DFT results

Within HISS, the (110) surface plane of Pb3SSeTe (space group C2/m, monoclinic) (12.4 Å thick) is found to have an E_vac − E_CBM of 3.5 eV.
Within SevenNet-0 (machine-learned potential), Fe7V6 (space group R-3m, rhombohedral) is found to have a heat of formation of -0.2 eV per atom.
Within PET-MAD-S 1.6 (machine-learned potential), a neutral N interstitial in Nb3Rh7 (space group P-1) (30-atom cell, Nb-rich) is found to have a defect formation energy of -0.1 eV.
Y2BiO2 (space group Fmmm) was studied in optB88-vdW (remark: doubtful), where its density of states N(E) averaged over approximately EF ± 0.4 eV equals 0.142 states/eV per atom.
The (101) surface plane of AtFRa (space group P4/nmm, tetragonal) (8.3 Å thick) was studied in r2SCAN meta-GGA, where its surface energy equals 0.4 J/m2.
Co replacing Si (next to 3 Ge and 1 Sn) in ordered Si0.5Ge0.25Sn0.25 (space group R-3m, rhombohedral) (site fraction 1/16) was studied in MS-B86bl (remark: doubtful: it includes the strain energy of another functional's geometry), where its substitutional energy equals 1.6 eV.
The (010) surface plane of CdHg2S3 (space group Cc, monoclinic) (18.6 Å thick) was studied in PBEsol+D3(BJ) (remark: doubtful: it includes the strain energy of another functional's geometry), where its surface energy equals 0.6 J/m2.
A neutral W vacancy (site 3 of 3) in C6NbTa2W3 (space group Cm, monoclinic) (cell size N_atoms = 24) was studied in r2SCAN meta-GGA, where its density of states N(E) averaged over approximately EF ± 0.4 eV equals 0.433 states/eV per atom.